Simulation summary

Compound  System  Theory  Remark  Result
glassy InGaZnO₄  O atom (bonded to 2 In and 1 Ga; to 3 In and 1 Ga without the defect; 2.80 Å from the defect) at interstitial H (charge -1; as H on metal; nearest metals In at 1.7 Å, Ga at 1.9 Å, Ga at 2.9 Å, In at 3.4 Å and In at 3.5 Å)  r2SCAN meta-GGA  not checked against measurements; a learned potential made the glass; usually not the lowest form at this charge; without the cell's charged background, about 0.2 eV higher per unit of positive charge; with the core hole its sign may differ  initial-state O 1s binding energy relative to the average for oxygen in the defect-free film 0.06 eV; O 1s binding energy shift without final-state effects, relative to the same atom in the absence of the defect -0.40 eV
amorphous InZnO_x (In/Zn = 1/3)  Zn atom (bonded to 4 O; 3.90 Å from the defect) (the lower in shift of 2 such) at an O vacancy holding one H (charge -1; as H on metal; the missing O was bonded to 1 In and 3 Zn; nearest metals Zn at 1.5 Å, Zn at 2.0 Å, Zn at 2.1 Å, In at 2.1 Å and In at 3.5 Å)  r2SCAN meta-GGA  not checked against measurements; a learned potential made the glass; it may ionize in a larger cell; metals trap two of the electrons, and in HSE06 such forms are almost never as stable as charge +1; without the cell's charged background, about 0.2 eV higher per unit of positive charge; with the core hole its sign may differ  initial-state Zn 1s binding energy relative to the average for zinc in the defect-free film -0.26 eV; Zn 1s binding energy shift without final-state effects, relative to the same atom in the absence of the defect -0.06 eV